First-principles data

glassy InGaZnO$_{4}$, Zn atom (bonded to 5 O; 3.89 Å from the defect) at an O vacancy holding one H (charge +1; as H on metal; the missing O was bonded to 1 In, 1 Ga and 2 Zn; nearest metals Zn at 2.1 Å, Ga at 2.1 Å, In at 2.1 Å, Zn at 2.3 Å and Zn at 3.3 Å)
functional: r²SCAN
remark: not checked against measurements; a learned potential made the glass; without the cell's charged background, about 0.2 eV higher per unit of positive charge; with the core hole its sign may differ
initial-state Zn 1s binding-energy shift (relative to its element's mean in the defect-free film): -0.42 eV
initial-state Zn 1s binding-energy shift (relative to the same atom without the defect): 0.05 eV